Calculated properties

| formula | case | functional | remark | log10 of the per-bond transition state theory rate in s⁻¹ at 80 °C in pure H2O | log10 of the per-bond transition state theory rate in s⁻¹ at 160 °C in pure H2O |
|---|---|---|---|---|---|
| hydrolytic cleavage of the Si-C bond in aqueous Si(OH)3-CH3 (a cluster representing a low-k OSG dielectric) | direct mechanism in pure water, no adduct, 4 extra explicit H2O | ωB97M-V/C-PCM//B3LYP-D4 | this method missed its lab check; the change with temperature is unreliable | -20.3 | -16.1 |